Within GGA-PBEsol, Al3InSbAs3 (P3m1, No. 156) is found to have an energy of formation of -0.26 eV/atom.